Computed values

BLYP run on Ti5TaCo6, (010) thin film, thickness ≈ 12 Å, indexed as {110} in the underlying cubic cell, Ir substituted for the outermost Co finished: WF = 3.45 eV
PET-OMat-S (machine-learned potential) run on Hf6FeCo2N6 in Fmmm finished: arithmetic mean of the Voigt and Reuss shear moduli = 136.3 GPa, E_VRH = 343.6 GPa, maximum zone-centre phonon frequency ω_max of the modelled cell = 618.2 cm⁻¹, Hf2CoN2–Hf2FeN2 mixing energy (I4/mmm endmembers as reference) = 2.298 meV per atom, isotropic Poisson ratio (VRH) = 0.261, longitudinal wave speed cL in a polycrystal = 5.792 km s⁻¹
BLYP run on Ti3C in Immm finished: density of states within about 0.2 eV of the Fermi energy = 1.001 states/eV per atom, mean Fermi speed = 2.138 10⁵ m/s
HSE03 run on IrNi6Ag in P4/mmm, #123 (remark: doubtful) finished: net magnetization = 0.76 μB per atom
MACE-MPA-0 (machine-learned potential) run on TaVFe4 in F-43m, neutral Ta-on-V antisite, 24-atom cell, from the pure elements finished: energy of formation = -0.51 eV
r2SCAN+SOC run on TiTa2NbC4 in P4mm, #99 finished: formation energy per atom = -0.84 eV per atom
PBE0 run on Cd4Zn3Se2Te5 in R3m, #160, V_Cd⁰ defect (next to 4 Te), supercell of 42 atoms finished: computed maximum bandgap in the neighbourhood of the Fermi energy = 0.707 eV, computed electronic gap between occupied and empty levels = 0.000 eV, largest local spin magnetic moment μ_spin = 0.063 Bohr magnetons
HISS run on CaO in P63/mmc, (11-20) surface, 9.9 Å film finished: electron affinity (EA) = 0.99 eV; vs experimental value: CaO (Fm-3m): electron affinity 0.8 eV (approximate)